Calculated properties

With HSE06 hybrid DFT, we obtain for orthorhombic MgS2 (space group Ibam, #72) a theoretical energy gap of 2.72 eV.

With HSE06 with spin-orbit coupling, we obtain for RbAu3Se2 (space group P-3m1) a difference between the direct and fundamental band gaps (HSE06+SOC) of 0.47 eV and an E_g(HSE06) − E_g(HSE06+SOC) of 0.22 eV.

With HSE06 hybrid DFT, we obtain for monoclinic Cs2Te5 (space group C2/m, #12) a theoretical direct gap E_g^dir of 1.25 eV.

With r2SCAN meta-GGA, we obtain for LiZnBO3 (space group C2/c) a volume of 9.7 Å³/atom.

Calculations on monoclinic Na5Li2P5O16 (space group Cc, #9) with r2SCAN+rVV10 yield a volume of 12.7 Å³/atom.

With HSE06 hybrid DFT, we obtain for trigonal Th2AsON (space group P3m1, #156) a theoretical direct gap E_g^dir of 1.70 eV, a ρ of 9.59 g/cc and a decomposition energy ΔE_d (compound minus competing phases) of -14 meV per atom.

Calculations on hexagonal ZnAl (space group P6_3/mmc, #194) with r2SCAN meta-GGA yield a solar absorptance of a flat surface of 13 %, a LSPR quality factor −ε′/ε″ (λ = 633 nm) of 1.66, an optical reflectance for 633 nm light of 88 %, a visible light transmission (VLT) at 10 nm film thickness of 8 %, a reflectance contrast between polarisations at 633 nm of 3 points and an ω_p,mid/ω_p,max (principal values) of 0.96.

With HSE06 with spin-orbit coupling, we obtain for rhombohedral CaBi2Cl2 (space group R-3m, #166) a bandgap calculated using HSE06 with SOC of 0.60 eV and a topological bandgap E_g,topo (HSE06) of 0.60 eV.